crystal & functional & remark & zero-point correction to the energy relative to the free gas (at the transition state for passing through) [eV] \\
\hline
one Ar atom on free-standing monolayer 1H-WS2 with a vacancy of one W and three of its S neighbours (cut from the upper face) & r2SCAN+rVV10 & the defect has reconstructed, with an atom moved to another site & 0.027 \\